Computed values

PBEsol+DMFT gives a neutral Ni-on-Ta antisite defect (Ni(Ta)) in TaNi₇ (Fm3̄m, #225) (32-atom cell) a largest lasting magnetic moment of any d shell in the paramagnetic regime of 0.412 μ_B and a largest unscreened (instantaneous) d-shell local moment of 1.055 μ_B. PBEsol+DMFT gives the (100) face of RhPd₃ (I4/mmm, #139) (3.9 Å film) a largest lasting magnetic moment of any d shell in the paramagnetic regime of 0.606 μ_B, a largest unscreened (instantaneous) d-shell local moment of 1.361 μ_B and a QP mass enhancement of 1.487.